Compound, System, Theory, Remark, Area-normalised count of contacts from film zirconium to electrode titanium [per nm²], Smallest interatomic separation between film-side Zr and electrode-side Ti [Å], "avg. contact length, film Zr to electrode Ti [Å]"
orthorhombic (Pca2_1) Hf0.5Zr0.5O2(001) ferroelectric capacitor with N-terminated TiN(111) electrodes at zero bias, "8 cation planes thick, ordered alloy, rock-salt TiN strained to fit the film, abrupt single-domain model, polarization counted from cubic fluorite, with 1 O removed for each outermost cation at its top interface, polarized toward the top interface, at the interface that the polarization points away from", r²SCAN+rVV10, not checked against measurements; an electrode reconstructed, 3.8, 3.28, 3.49